Simulation summary

Compound	Symmetry	Theory	Formation energy [eV per atom]
FeCoB	Ima2	r²SCAN	-0.23
lead iron chromium oxide (Pb₂Fe₄Cr₂O₁₁)	R3, #146	r2SCAN+U	-1.73